Calculated properties

[DFT-r2SCAN] antipolar orthorhombic ZrO2 (space group Pbca) in which aluminum and silicon substitute for 12.5% and 6.25% of the cations, respectively, and 3.12% of the oxygen sites are left empty to compensate, zero pressure, one Zr26Al4Si2O62 SQS (remark: not checked against measurements; the polar phase is strongly distorted): energy above the polar orthorhombic phase (Pca2_1) = -29.0 meV per formula unit
[DFT-PBEsol] monoclinic (P21/c) ZrO2 with Sn on 6.25% of the cation sites and uncompensated vacancies on 1.56% of the O sites, stress-free, one quasi-random Zr30Sn2O63 cell (remark: not checked against measurements): energy above the polar orthorhombic phase (Pca2_1) = -39.6 meV per formula unit
[DFT-PBEsol] (Y, Nb) co-doped monoclinic ZrO2 (P21/c) with 12.5% Y and 12.5% Nb on the cation sites, zero pressure, one Zr24Y4Nb4O64 SQS (remark: not checked against measurements): energy above the polar orthorhombic phase (Pca2_1) = -35.2 meV per formula unit
[r2SCAN+rVV10] P21/c HfO2 with 9.38% of the cations replaced by Pb, charge-balanced by O vacancies at 4.69% site concentration, zero pressure, one Hf29Pb3O61 SQS (remark: not checked against measurements): energy above the polar orthorhombic phase (Pca2_1) = -6.2 meV per formula unit
[DFT-PBEsol] HfO2:Sn (non-polar orthorhombic, Pbcn) with Sn at 6.25% of cation sites and 1.56% uncompensated vacancies on the O sites, zero pressure, one Hf30Sn2O63 SQS (remark: not checked against measurements): energy above the polar orthorhombic phase (Pca2_1) = 53.4 meV per formula unit
[DFT (LDA)] Zr:HfO2, tetragonal P42/nmc, 75% cation-site substitution, dopants ordered into adjacent cation planes in turn perpendicular to the polar-phase c axis, Zr24Hf8O64 supercell, zero stress (remark: the same calculation in r2SCAN+rVV10 missed its lab check): energy above the polar orthorhombic phase (Pca2_1) = 24.7 meV per formula unit
[r2SCAN+rVV10] Pbcn-phase HfO2:Ta (Ta on 12.5% of cation sites) with compensating cation vacancies on 3.12% of cation sites, zero pressure, one Hf27Ta4O64 SQS (remark: not checked against measurements): energy above the polar orthorhombic phase (Pca2_1) = 36.0 meV per formula unit
[DFT (LDA)] antipolar orthorhombic (Pbca) ZrO2 with In on 6.25% of the cation sites and Ta on 6.25% of the cation sites, stress-free, one quasi-random Zr28In2Ta2O64 cell (remark: not checked against measurements): energy above the polar orthorhombic phase (Pca2_1) = -12.1 meV per formula unit
[DFT-PBEsol] monoclinic (P21/c) HfO2 with Y on 6.25% of the cation sites, Ce on 3.12% of the cation sites and compensating vacancies on 1.56% of the O sites, stress-free, one quasi-random Hf29Y2CeO63 cell (remark: not checked against measurements): energy above the polar orthorhombic phase (Pca2_1) = -38.7 meV per formula unit
[DFT-r2SCAN] tetragonal ZrO2 (P42/nmc) whose cation sites are 3.12% Al and 3.12% Gd and whose O sites are 1.56% vacant for charge compensation, zero pressure, one Zr30AlGdO63 SQS (remark: the same calculation in r2SCAN+rVV10 missed its lab check): energy above the polar orthorhombic phase (Pca2_1) = -4.5 meV per formula unit
[HSE06 on r2SCAN+rVV10 geometries] (In, Ta) co-doped monoclinic Hf0.5Zr0.5O2 (P21/c) with 12.5% In and 12.5% Ta on the cation sites, zero pressure, one Hf12Zr12In4Ta4O64 SQS (remark: not checked against measurements): energy above the polar orthorhombic phase (Pca2_1) = -53.3 meV per formula unit
[r2SCAN+rVV10] P21/c ZrO2 with 9.38% of the cations replaced by Ca, charge-balanced by O vacancies at 4.69% site concentration, zero pressure, one Zr29Ca3O61 SQS (remark: not checked against measurements; the polar phase is strongly distorted): energy above the polar orthorhombic phase (Pca2_1) = -21.8 meV per formula unit